DFT results

[RPBE//rev-vdW-DF2] CH3N(CH)CHCN(CH3)CH3/Co(0001) (remark: the same calculation in rev-vdW-DF2 missed its lab check): formation energy (against CH4(g), NH3(g) and H2(g)) = 9.46 eV